DFT results

CeGeAsO6 in P312 by HSE => calculated least direct gap 3.78 eV, calculated band gap with spin-orbit coupling 3.76 eV, density 5.88 g/cm³, energy above competing phases 33 meV/atom
C2HfMo (10-12) in P6_3/mmc, #194 by r²SCAN => work function 4.57 eV
NiZn3 (111) in Cm, #8, spin-restricted by r²SCAN => surface energy 1.41 J/m²
V2Al3C in P63/mmc by r²SCAN+rVV10 => energy of formation -0.36 eV per atom
N3TiW in Cmcm, #63 by GGA-PBEsol => volume 10.0 Å³ per atom
O3ZnZr in R-3, #148 by r²SCAN => shear modulus 41 GPa, Young's modulus 114 GPa
Gd4Au2O9 in Pbcn by r²SCAN => shear modulus 59 GPa, Young's modulus 154 GPa
Al2BeLa2O7 in P-42_1m, #113 by r²SCAN => shear modulus 62 GPa, Young's modulus 161 GPa
FeGa3O6 in P2_1/m, #11 by r²SCAN+U => energy of formation -2.03 eV per atom
MnMoO6Sr2 in P2_1/c, #14 by r²SCAN+U => shear modulus 63 GPa, Young's modulus 164 GPa
Li2O6SiTe in R3, #146 by HSE => calculated band gap 5.59 eV
Al7Mn3Sc3Si5 in P6_3/mmc, #194 by r²SCAN => shear modulus 111 GPa, Young's modulus 257 GPa
BaCu2O(AsO4) in P212121 by HSE => calculated band gap 3.12 eV
NSb3Zr5 in P6_3/mcm, #193 by r²SCAN => bulk modulus 129 GPa
NbSSe in P321, #150 by r²SCAN+rVV10 (remark: the magnetic order is undecided) => net moment 0.28 μB per atom
LiPtRhO4 in P21/m by evGW0 from r²SCAN => least direct gap by evGW0 2.14 eV